* the reaction CH3CH2OH* → CH2CH2OH* + H* on Ir(111) precovered with 2.5 Me-amd per nm², 1.61 nm² cell, Me-amd: N,N'-dimethylacetamidinate: optB88-vdW//rev-vdW-DF2 (remark: the same calculation in rev-vdW-DF2 missed its lab check on clean surfaces' barriers; it binds differently on the clean surface; the clean surface's cell may differ in width) transition-state destabilisation relative to the clean surface, both energies referenced to the gas (positive = less stable) 0.31 eV
* In on Mo's site in amorphous Mo2C, mean over sites: RPBE on r²SCAN geometries (remark: not checked against measurements; a learned potential made the glass; sites were chosen for an easy hop of the host's atom) binding energy of the solute–V_Mo pair at neighbouring sites (positive = bound) 0.53 eV
* (001)-oriented polar orthorhombic Hf0.5Zr0.5O2 film (space group Pca2_1) between two short-circuited RuAl(110) electrodes, 8 cation planes thick, ordered alloy, CsCl-type RuAl strained to fit the film, abrupt single-domain model, polarization counted from cubic fluorite, with 1/2 N added for each outermost cation at its top interface, polarized toward the top interface, planes counted from the interface that the polarization points away from: r²SCAN+rVV10 (remark: not checked against measurements) out-of-plane polar displacement of cations relative to anions in cation layer 2 0.27 Å, out-of-plane polar displacement of cations relative to anions in cation layer 3 0.28 Å, out-of-plane polar displacement of cations relative to anions in cation layer 4 0.28 Å, out-of-plane polar displacement of cations relative to anions in cation layer 5 0.28 Å, out-of-plane polar displacement of cations relative to anions in cation layer 6 0.28 Å, out-of-plane polar displacement of cations relative to anions in cation layer 7 0.28 Å
* HfSi2 in No. 63, defect pair of N at an interstitial site and a Hf monovacancy: r²SCAN defect relaxation volume (216-site supercell) -2.2 Å3, distance from the point-defect atom to the closest silicon atom 1.77 Å, offset of the N atom from the centre of the vacant lattice site 1.65 Å, Bader charge of the N defect atom -2.38 e